tetragonal diplatinum silicide by r2SCAN => unit-cell edge length c 5.949 angstrom; vs expt.: a = 3.933, c = 5.91 Å (tetragonal)
cubic Laves phase Pt2Ce by r²SCAN+rVV10 => E_coh 6.63 eV/atom